Simulation summary

1. C14H10Cl2Cu2N4 (P2_1/c): r2SCAN with spin–orbit coupling r2SCAN E_g w/ SOC 0.81 eV
2. Al1 Ga1 N2 (Pmc2_1): r2SCAN with spin–orbit coupling r2SCAN E_g w/ SOC 3.56 eV
3. As1 Br1 Cd2 (I-42d): r2SCAN with spin–orbit coupling r2SCAN E_g w/ SOC 0.97 eV
4. At1 Bi1 O2 Pb1 (I4mm): r2SCAN with spin–orbit coupling r2SCAN E_g w/ SOC 0.71 eV
5. C24H23NO5S (P1): r2SCAN with spin–orbit coupling r2SCAN E_g w/ SOC 2.33 eV
6. KCu3Te2 (C2/m): r2SCAN with spin–orbit coupling r2SCAN E_g w/ SOC 0.82 eV
7. C23H28NO3P (P1): r2SCAN with spin–orbit coupling r2SCAN E_g w/ SOC 3.58 eV
8. Li2Ag4P6O18·2H2O (P-1): r2SCAN with spin–orbit coupling r2SCAN E_g w/ SOC 2.88 eV